Simulation summary

Q: What does HSE06 on r2SCAN geometries give for a Ga atom (neighbours O at 1.87, 1.88, 1.88, 1.93 and 2.11 Å; nearest metal Ga at 3.12 Å; 5.09 Å from the defect) at an O vacancy holding one H (charge 0; as H on metal; the missing O was bonded to 3 In and 1 Ga; nearest metals In at 1.6 Å, Ga at 2.2 Å, In at 2.3 Å, In at 3.3 Å and Ga at 3.6 Å) in indium gallium oxide (amorphous, 1 In per 1 Ga) (remark: a learned potential made the glass; this form is never the stable one in HSE06)?
A: The net s spin on the atom (in its PAW sphere) is 0.001 electrons, the net p spin on the atom (in its PAW sphere) is 0.002 electrons and the net d spin on the atom (in its PAW sphere) is 0.001 electrons.

Q: What does HSE06 on r2SCAN geometries give for a Zn atom (neighbours O at 1.91, 1.97, 2.04 and 2.41 Å; H at 1.81 Å; nearest metal Zn at 2.83 Å; 1.81 Å from the defect) at an O vacancy holding two H (charge +1; as two H on metals; the missing O was bonded to 1 In and 3 Zn; nearest metals In at 1.9 Å, Zn at 2.1 Å, Zn at 2.2 Å, Zn at 2.4 Å and In at 3.3 Å) in amorphous In-Zn oxide (In:Zn = 1:3) (remark: a learned potential made the glass; the structure isn't a minimum in HSE06; this form is never the stable one in HSE06)?
A: The net s spin on the atom (in its PAW sphere) is -0.014 electrons, the net p spin on the atom (in its PAW sphere) is 0.001 electrons and the net d spin on the atom (in its PAW sphere) is 0.055 electrons.

Task: estimate the r2SCAN result for an In atom (neighbours O at 2.13, 2.14, 2.14, 2.15, 2.39 and 2.57 Å; nearest metal Ga at 3.00 Å; 4.71 Å from the defect) at an O vacancy (charge +1; the missing O was bonded to 1 Ga and 2 Zn; nearest metals Ga at 1.6 Å, Zn at 2.0 Å, Zn at 2.4 Å, Ga at 2.7 Å and Ga at 2.7 Å) in amorphous InGaZnO4 (cooled at 270 K/ps) (remark: a learned potential made the glass; this form is never the stable one in HSE06).
Answer: net s spin on the atom (in its PAW sphere) 0.002 electrons, net p spin on the atom (in its PAW sphere) 0.001 electrons and net d spin on the atom (in its PAW sphere) 0.000 electrons

Q: What does r2SCAN give for a Zn atom (neighbours O at 1.85, 1.90 and 1.99 Å; nearest metal Zn at 2.95 Å; 2.43 Å from the defect) at an O vacancy (charge +1; the missing O was bonded to 1 In, 1 Ga and 1 Zn; nearest metals In at 2.1 Å, Ga at 2.2 Å, Zn at 2.4 Å, Zn at 3.2 Å and Ga at 3.2 Å) in amorphous In-Ga-Zn oxide (In:Ga:Zn = 1:3:6) (remark: a learned potential made the glass; it may ionize in a larger cell; this form is never the stable one in HSE06)?
A: The net s spin on the atom (in its PAW sphere) is 0.003 electrons, the net p spin on the atom (in its PAW sphere) is 0.005 electrons and the net d spin on the atom (in its PAW sphere) is 0.007 electrons.

Q: What does r2SCAN give for an In atom (neighbours O at 2.11, 2.13, 2.14, 2.14 and 2.25 Å; nearest metal In at 3.18 Å; 2.17 Å from the defect) at an O vacancy (charge +1; the missing O was bonded to 4 In; nearest metals In at 1.9 Å, In at 2.2 Å, In at 2.2 Å, In at 2.7 Å and In at 4.0 Å) in In2O3 (amorphous) (remark: a learned potential made the glass; it may ionize in a larger cell; this form is never the stable one in HSE06)?
A: The net s spin on the atom (in its PAW sphere) is 0.006 electrons, the net p spin on the atom (in its PAW sphere) is 0.005 electrons and the net d spin on the atom (in its PAW sphere) is 0.003 electrons.

Q: What does HSE06 on r2SCAN geometries give for an In atom (neighbours O at 2.07, 2.19, 2.26 and 2.61 Å; nearest metal Zn at 2.89 Å; 2.74 Å from the defect) with the most spin in its sphere at an O vacancy holding one H (charge 0; as H on metal; the missing O was bonded to 1 In, 1 Ga and 1 Zn; nearest metals Ga at 1.8 Å, Zn at 1.9 Å, In at 2.7 Å, Zn at 3.0 Å and Zn at 3.3 Å) in amorphous indium gallium zinc oxide with an atomic ratio of In:Ga:Zn = 2:1:2 (remark: a learned potential made the glass; it may ionize in a larger cell; this form is never the stable one in HSE06)?
A: The net s spin on the atom (in its PAW sphere) is 0.242 electrons, the net p spin on the atom (in its PAW sphere) is 0.078 electrons and the net d spin on the atom (in its PAW sphere) is 0.002 electrons.

Q: What does LAK on r2SCAN geometries give for an O atom (neighbours Ga at 1.84 Å (which has 4 O), Ga at 1.86 Å (4 O), In at 2.13 Å (5 O); 5.37 Å from the defect) at an O vacancy holding one H (charge 0; as H on metal; the missing O was bonded to 3 Ga; nearest metals Ga at 1.7 Å, Ga at 1.8 Å, Ga at 2.2 Å, Ga at 3.4 Å and Ga at 3.5 Å) in indium gallium oxide (amorphous, 1 In per 5 Ga) (remark: a learned potential made the glass; it may ionize in a larger cell; this form is never the stable one in HSE06)?
A: The net s spin on the atom (in its PAW sphere) is 0.013 electrons and the net p spin on the atom (in its PAW sphere) is 0.049 electrons.

Q: What does LAK on r2SCAN geometries give for an O atom (neighbours Ga at 1.87 Å (which has 4 O), Ga at 1.89 Å (3 O), Zn at 2.01 Å (5 O); 3.03 Å from the defect) at an O vacancy holding one H (charge 0; as H on metal; the missing O was bonded to 1 Ga and 3 Zn; nearest metals Zn at 1.7 Å, Zn at 2.0 Å, Ga at 2.2 Å, Zn at 2.7 Å and Ga at 3.3 Å) in gallium zinc oxide (amorphous, 1 Ga per 1 Zn) (remark: a learned potential made the glass; this form is never the stable one in HSE06)?
A: The net s spin on the atom (in its PAW sphere) is 0.011 electrons and the net p spin on the atom (in its PAW sphere) is 0.118 electrons.

Task: estimate the LAK on r2SCAN geometries result for an O atom (neighbours Ga at 1.85 Å (which has 5 O), Ga at 1.86 Å (5 O), Zn at 1.99 Å (4 O); 2.82 Å from the defect) at an O vacancy (charge +1; the missing O was bonded to 2 Ga and 2 Zn; nearest metals Ga at 1.8 Å, Zn at 2.0 Å, Zn at 2.2 Å, Ga at 2.3 Å and Ga at 3.2 Å) in amorphous Ga-Zn oxide (Ga:Zn = 5:1) (remark: a learned potential made the glass; this form is never the stable one in HSE06).
Answer: net s spin on the atom (in its PAW sphere) 0.010 electrons and net p spin on the atom (in its PAW sphere) 0.073 electrons

Task: estimate the HSE06 on r2SCAN geometries result for an O atom (neighbours Ga at 1.91 Å (which has 4 O), Zn at 1.93 Å (3 O), Zn at 2.17 Å (4 O), In at 2.58 Å (6 O); 2.42 Å from the defect) at interstitial H (charge 0; as H on metal; nearest metals Zn at 1.8 Å, Zn at 1.8 Å, Ga at 2.5 Å, Zn at 2.9 Å and Zn at 3.0 Å) in amorphous indium gallium zinc oxide with an atomic ratio of In:Ga:Zn = 1:1:2 (remark: a learned potential made the glass; the structure isn't a minimum in HSE06; this form is never the stable one in HSE06).
Answer: net s spin on the atom (in its PAW sphere) 0.005 electrons and net p spin on the atom (in its PAW sphere) 0.104 electrons

Q: What does LAK on r2SCAN geometries give for an O atom (neighbours Ga at 2.04 Å (which has 5 O), In at 2.06 Å (6 O), In at 2.15 Å (6 O), In at 2.27 Å (5 O); 2.95 Å from the defect) at an O vacancy (charge +1; the missing O was bonded to 2 In and 2 Ga; nearest metals In at 2.1 Å, Ga at 2.3 Å, In at 2.3 Å, Ga at 2.4 Å and In at 3.0 Å) in amorphous In-Ga-Zn oxide (In:Ga:Zn = 3:2:1) (remark: a learned potential made the glass; it may ionize in a larger cell; this form is never the stable one in HSE06)?
A: The net s spin on the atom (in its PAW sphere) is 0.006 electrons and the net p spin on the atom (in its PAW sphere) is 0.031 electrons.

Q: What does r2SCAN give for a Ga atom (neighbours O at 1.87, 1.93, 1.96, 1.96 and 2.19 Å; nearest metal Ga at 2.96 Å; 4.47 Å from the defect) at an O vacancy holding two H (charge +1; as one H on metal and a hydroxyl; the missing O was bonded to 3 Ga; nearest metals Ga at 1.9 Å, Ga at 1.9 Å, Ga at 2.5 Å, Ga at 3.3 Å and Ga at 3.5 Å) in Ga2O3 (amorphous) (remark: a learned potential made the glass; this form is never the stable one in HSE06)?
A: The net s spin on the atom (in its PAW sphere) is 0.005 electrons, the net p spin on the atom (in its PAW sphere) is 0.001 electrons and the net d spin on the atom (in its PAW sphere) is 0.001 electrons.

Q: What does LAK on r2SCAN geometries give for an O atom (neighbours Zn at 1.87 Å (which has 4 O), In at 2.08 Å (6 O), In at 2.20 Å (6 O); 2.63 Å from the defect) at an O vacancy (charge +1; the missing O was bonded to 1 In and 3 Zn; nearest metals In at 1.8 Å, Zn at 1.9 Å, Zn at 2.2 Å, Zn at 2.6 Å and Zn at 3.3 Å) in indium zinc oxide (amorphous, 1 In per 1 Zn) (remark: a learned potential made the glass; it may ionize in a larger cell; this form is never the stable one in HSE06)?
A: The net s spin on the atom (in its PAW sphere) is 0.006 electrons and the net p spin on the atom (in its PAW sphere) is 0.058 electrons.

Q: What does r2SCAN give for a Zn atom (neighbours O at 1.92, 1.97, 2.04 and 2.05 Å; nearest metal Zn at 2.87 Å; 4.65 Å from the defect) at an O vacancy (charge +1; the missing O was bonded to 2 Ga and 2 Zn; nearest metals Zn at 1.7 Å, Ga at 1.8 Å, Ga at 2.2 Å, Zn at 2.9 Å and Ga at 3.6 Å) in amorphous Ga-Zn oxide (Ga:Zn = 1:2) (remark: a learned potential made the glass; this form is never the stable one in HSE06)?
A: The net s spin on the atom (in its PAW sphere) is 0.004 electrons, the net p spin on the atom (in its PAW sphere) is 0.003 electrons and the net d spin on the atom (in its PAW sphere) is 0.001 electrons.

Task: estimate the LAK on r2SCAN geometries result for a Zn atom (neighbours O at 1.92, 1.96, 1.96 and 2.07 Å; H at 1.79 Å; nearest metal Zn at 2.93 Å; 1.79 Å from the defect) at interstitial H (charge 0; as H on metal; nearest metals Zn at 1.7 Å, Zn at 1.8 Å, In at 2.3 Å, In at 2.7 Å and Zn at 3.5 Å) in indium zinc oxide (amorphous, 1 In per 2 Zn) (remark: a learned potential made the glass; this form is never the stable one in HSE06).
Answer: net s spin on the atom (in its PAW sphere) -0.010 electrons, net p spin on the atom (in its PAW sphere) -0.009 electrons and net d spin on the atom (in its PAW sphere) 0.069 electrons

Task: estimate the HSE06 on r2SCAN geometries result for a Zn atom (neighbours O at 1.93, 1.96 and 1.98 Å; nearest metal Ga at 2.91 Å; 2.03 Å from the defect) at an O vacancy (charge +1; the missing O was bonded to 2 Ga and 1 Zn; nearest metals Ga at 1.9 Å, Zn at 2.0 Å, Ga at 2.2 Å, Ga at 3.7 Å and Zn at 3.9 Å) in amorphous indium gallium zinc oxide with an atomic ratio of In:Ga:Zn = 1:3:2 (remark: a learned potential made the glass; this form is never the stable one in HSE06).
Answer: net s spin on the atom (in its PAW sphere) 0.028 electrons, net p spin on the atom (in its PAW sphere) 0.031 electrons and net d spin on the atom (in its PAW sphere) 0.003 electrons

Q: What does LAK on r2SCAN geometries give for a Ga atom (neighbours O at 1.83, 1.88, 2.03 and 2.20 Å; nearest metal Ga at 2.74 Å; 1.86 Å from the defect) at an O vacancy (charge +1; the missing O was bonded to 3 Ga; nearest metals Ga at 1.6 Å, Ga at 1.9 Å, Ga at 2.1 Å, Zn at 3.2 Å and Ga at 3.2 Å) in gallium zinc oxide (amorphous, 2 Ga per 1 Zn) (remark: a learned potential made the glass; this form is never the stable one in HSE06)?
A: The net s spin on the atom (in its PAW sphere) is 0.072 electrons, the net p spin on the atom (in its PAW sphere) is 0.064 electrons and the net d spin on the atom (in its PAW sphere) is 0.007 electrons.

Task: estimate the HSE06 on r2SCAN geometries result for a Zn atom (neighbours O at 1.94, 1.94 and 2.02 Å; nearest metal Zn at 2.72 Å; 1.81 Å from the defect) with the most spin in its sphere at an O vacancy (charge +1; the missing O was bonded to 4 Zn; nearest metals Zn at 1.8 Å, Zn at 2.0 Å, Zn at 2.2 Å, Zn at 2.7 Å and Zn at 3.6 Å) in amorphous Ga-Zn oxide (Ga:Zn = 1:5) (remark: a learned potential made the glass; this form is never the stable one in HSE06).
Answer: net s spin on the atom (in its PAW sphere) 0.052 electrons, net p spin on the atom (in its PAW sphere) 0.056 electrons and net d spin on the atom (in its PAW sphere) 0.004 electrons

Q: What does r2SCAN give for an O atom (neighbours Zn at 1.97 Å (which has 3 O), Zn at 1.99 Å (4 O), In at 2.18 Å (6 O), In at 2.26 Å (6 O); 3.05 Å from the defect) at an O vacancy (charge +1; the missing O was bonded to 3 In and 1 Zn; nearest metals Zn at 1.7 Å, In at 2.1 Å, In at 2.4 Å, In at 2.7 Å and In at 3.4 Å) in amorphous indium gallium zinc oxide with an atomic ratio of In:Ga:Zn = 3:1:2 (remark: a learned potential made the glass; it may ionize in a larger cell; this form is never the stable one in HSE06)?
A: The net s spin on the atom (in its PAW sphere) is 0.006 electrons and the net p spin on the atom (in its PAW sphere) is 0.046 electrons.

Q: What does LAK on r2SCAN geometries give for an O atom (neighbours Ga at 1.87 Å (which has 4 O), Zn at 1.89 Å (4 O), Zn at 1.96 Å (3 O); 2.84 Å from the defect) at an O vacancy (charge +1; the missing O was bonded to 1 In and 2 Zn; nearest metals Zn at 1.8 Å, In at 1.9 Å, Zn at 1.9 Å, Zn at 2.9 Å and In at 3.0 Å) in amorphous indium gallium zinc oxide with an atomic ratio of In:Ga:Zn = 1:1:4 (remark: a learned potential made the glass; this form is never the stable one in HSE06)?
A: The net s spin on the atom (in its PAW sphere) is 0.003 electrons and the net p spin on the atom (in its PAW sphere) is 0.061 electrons.